Computed values

- tetragonal Ti2Bi (I4/mmm), +1% biaxial strain in the (100) plane: r2SCAN D(E) averaged from about 0.2 eV below to about 0.2 eV above E_F 1.054 states/eV per atom, E_strained − E_unstrained 1.468 meV atom⁻¹, direction-averaged in-plane stress σ_ip (positive for tension) 1.229 GPa
- orthorhombic Ni2AuSn (Cmcm): PBEsol (remark: without LO-TO splitting) highest optical phonon frequency at Γ 230 1/cm
- orthorhombic Cd3STe2 (Imm2), -1% biaxial strain in the (001) plane: PET-OMAD-S+D3(BJ) (machine-learned potential) E_strained − E_unstrained 0.790 meV atom⁻¹, direction-averaged in-plane stress σ_ip (positive for tension) -0.428 GPa
- hexagonal Hf6NiGe2 (P-62m): r²SCAN+SOC D(E) averaged from about 0.2 eV below to about 0.2 eV above E_F 0.803 states/eV per atom
- ZrNb5N6 (P-6m2): r²SCAN+SOC average volume per atom 10.9 A^3/atom
- rhombohedral Al3GaS3Se3 (R3): HSE12s average volume per atom 18.7 A^3/atom
- rhombohedral CsNa2CeCl6 (R3): PBEsol (remark: without LO-TO splitting) highest optical phonon frequency at Γ 248 1/cm
- orthorhombic Hg3Se2Te (Imm2), on the lattice of Cd3Se2Te: rVV10 calculated band gap 0.00 eV